crystal; space group; case; method; remark; result
Ca2MgO3; P-3m1; -; r²SCAN0; -; E_form -3.06 eV per atom
Cr5B3; I4/mcm; wavelength: 430, thickness: 10; DFT (r2SCAN); -; "b* color value (+ yellow, − blue) -1; chroma C* 1; fraction of incident solar radiation absorbed by a flat surface 37 %; light transmittance τv of a layer of thickness 10 nm under daylight illumination 22 %; energy width of the hyperbolic regime 0.00 eV; absolute reflectance anisotropy between polarizations at 430 nm 0 points"
NdCoAl4; Pmma; -; DFT (r2SCAN); -; V/N 17.5 Å³/atom
Ca3Mg4In4; Immm; (114) surface; DFT (r2SCAN); -; E_surf 0.76 J m⁻²
HfVO4; C2/m; -; DFT (r2SCAN); -; "phonon mean free path at 50% cumulative lattice thermal conductivity at 300 K (BTE, r2SCAN) 46.0 nm; four-phonon contribution to the total scattering rate of heat-carrying phonons at 300 K (BTE, r2SCAN) 8.7 %"
SrAg2GeTe4; I222; -; r²SCAN+rVV10; -; V/N 30.4 Å³/atom
ScP3O9; Cc; (20-1) face; DFT (r2SCAN); may be polar; E_surf 1.29 J m⁻²
CaYCu3; Cmcm; wavelength: 633, thickness: 10; r²SCAN, for the best-conducting or the mean polarisation; above a zero of ε1 at 7.19 eV that is too damped to count; lowest plasmon resonance energy (max-conductivity or avg. polarization) 11.57 eV
SiTeS; P-1; temperature: 600, bands: hse06, carriers: electrons, doping: 19; r²SCAN's bands fitted to HSE06's (with spin-orbit coupling); -; E_CBM − E_VBM of the bands used (HSE06+SOC) 2.47 eV
MgGaF5; P-1; (11-2) surface; DFT (r2SCAN); perhaps lowered by a distortion; E_surf 0.53 J m⁻²
MgSnN2; Pna21; (110) surface; r²SCAN+rVV10; -; E_surf 1.94 J m⁻²
Ba4HfO6; R-3c; -; DFT (r2SCAN); -; "shear modulus G 40 GPa; Young's modulus (Y) 103 GPa"
Y4NiGa3; Pmm2; -; DFT (r2SCAN); -; E_form -0.62 eV per atom
GdMgScO4; Pnma; temperature: 300; DFT (r2SCAN); without scattering by spins; "lattice thermal conductivity along the most conductive direction at 300 K (BTE, r2SCAN) 7.54 W m⁻¹ K⁻¹; isotropic average of the lattice thermal conductivity tensor at 300 K without isotopic disorder (phonon Boltzmann equation, r2SCAN meta-GGA) 4.95 W m⁻¹ K⁻¹; r2SCAN phonon thermal conductivity in the a direction at 300 K from Boltzmann transport theory 3.69 W m⁻¹ K⁻¹; phonon thermal conductivity along b at 300 K from r²SCAN Boltzmann transport calculations 7.54 W m⁻¹ K⁻¹; lattice thermal conductivity κL in the c direction at 300 K from the phonon BTE with the r2SCAN functional 3.50 W m⁻¹ K⁻¹"
MgZrO3; R3c; (01-12) face; DFT (r2SCAN); may be polar; E_surf 1.89 J m⁻²
CuGaSeS; Pmm2; -; DD-r²SCANH with spin-orbit coupling; -; DD-r²SCANH Eg(min. direct) − Eg(fundamental) 0.00 eV